Compound; Symmetry; System; Method; Mean outward NN displacement Δr around the defect [Å]; Largest displacement of a host atom [Å]
Y₄FeZn₃; P4/mmm; neutral point defect Zn_Fe, supercell size: 32 atoms; r2SCAN meta-GGA; 0.031; 0.043
Mn₂TiCrTe₆; R3; neutral point defect V_Mn (next to 1 Cr and 6 Te), supercell size: 30 atoms; r2SCAN meta-GGA; -0.096; 0.149
CoNi7Ge4; Pm; neutral Ni vacancy (site 3 of 7), 24-atom cell; r2SCAN meta-GGA; -0.036; 0.207
TaMnCo₂; Fm3̄m; neutral point defect V_Co, supercell size: 32 atoms; r2SCAN meta-GGA; -0.060; 0.094